Calculated properties

At the r2SCAN level, an ordered NbAs0.5P0.5(010) slab in Imm2, #44 (15.3 Å film) shows a mean nearest-neighbour distance of 2.534 Å, an extent of the slab's atomic coordinates along the surface normal of 13.86 Å and a shortest interatomic contact of 2.361 Å.
According to r2SCAN, a Sc4CP2(010) slab in Pbam, #55 (15.5 Å film) has a mean nearest-neighbour distance of 2.374 Å, an extent of the slab's atomic coordinates along the surface normal of 14.44 Å and a shortest interatomic contact of 2.205 Å.
At the r2SCAN level, an ordered Rb0.5K0.5PtO2(010) slab in Amm2, #38 (11.8 Å film) shows a mean nearest-neighbour distance of 2.156 Å, an extent of the slab's atomic coordinates along the surface normal of 9.365 Å and a shortest interatomic contact of 1.956 Å.
At the PBEsol level, an IrNi5(100) slab in C2/m, #12 (15.0 Å film) shows a mean nearest-neighbour distance of 2.444 Å, an extent of the slab's atomic coordinates along the surface normal of 13.54 Å and a shortest interatomic contact of 2.409 Å.
At the r2SCAN level, the (100) surface of ZrIrAs in Imm2 (8.3 Å film) shows a mean nearest-neighbour distance of 2.532 Å, an extent of the slab's atomic coordinates along the surface normal of 6.735 Å and a shortest interatomic contact of 2.391 Å.
At the PBEsol level, a slab cut parallel to the (0001) plane of MgAg3Zn3 (about 9 Å thick (on the ordered crystal's own axes), with Au for the outermost Ag) shows a mean nearest-neighbour distance of 2.678 Å, an out-of-plane distance between the outermost atoms of 7.149 Å and a shortest interatomic distance between a substituted site and the remainder of the film of 2.644 Å.
According to r2SCAN, a Sr5Ca(010) slab in Pmmn, #59 (6.2 Å film) has a mean nearest-neighbour distance of 4.091 Å, an extent of the slab's atomic coordinates along the surface normal of 4.052 Å and a shortest interatomic contact of 4.052 Å.
According to HSE06, a MgZn2S3(010) slab in Imm2, #44 (5.8 Å film) has a mean nearest-neighbour distance of 2.302 Å, an extent of the slab's atomic coordinates along the surface normal of 4.155 Å and a shortest interatomic contact of 2.266 Å.
At the r2SCAN level, the (001) surface of TiNb10 in C2/m (18.5 Å film) shows a mean nearest-neighbour distance of 2.748 Å, an extent of the slab's atomic coordinates along the surface normal of 17.56 Å and a shortest interatomic contact of 2.596 Å.
According to r2SCAN, an ordered Ba0.75Ca0.25(110) slab in P4/mmm, #123 (16.9 Å film) has a mean nearest-neighbour distance of 4.111 Å, an extent of the slab's atomic coordinates along the surface normal of 14.12 Å and a shortest interatomic contact of 3.966 Å.
According to r2SCAN, the (100) surface of MgAgCu2 in I-4m2 (3.8 Å film) has a mean nearest-neighbour distance of 2.554 Å, an extent of the slab's atomic coordinates along the surface normal of 2.583 Å and a shortest interatomic contact of 2.462 Å.
According to r2SCAN, the (110) surface of MgCoZn12 in C2/m (11.7 Å film) has a mean nearest-neighbour distance of 2.570 Å, an extent of the slab's atomic coordinates along the surface normal of 10.58 Å and a shortest interatomic contact of 2.522 Å.
At the r2SCAN level, a CaAu2Al(11-20) slab in R-3m, #166 (6.7 Å film) shows a mean nearest-neighbour distance of 2.669 Å, an extent of the slab's atomic coordinates along the surface normal of 5.133 Å and a shortest interatomic contact of 2.548 Å.
According to rev-vdW-DF2, an atomically thin sheet of α-titanous chloride (1 layer) has a mean nearest-neighbour distance of 2.414 Å, an out-of-plane distance between the outermost atoms of 2.817 Å and an a of 5.961 Å.
At the r2SCAN level, a Hf3Au5(110) slab in P4/mmm, #123 (7.4 Å film) shows a mean nearest-neighbour distance of 2.834 Å, an extent of the slab's atomic coordinates along the surface normal of 5.168 Å and a shortest interatomic contact of 2.773 Å.
At the PBEsol level, a TiCo3(0001) slab in P63/mmc, #194 (10.3 Å film) shows a mean nearest-neighbour distance of 2.443 Å, an extent of the slab's atomic coordinates along the surface normal of 8.219 Å and a shortest interatomic contact of 2.405 Å.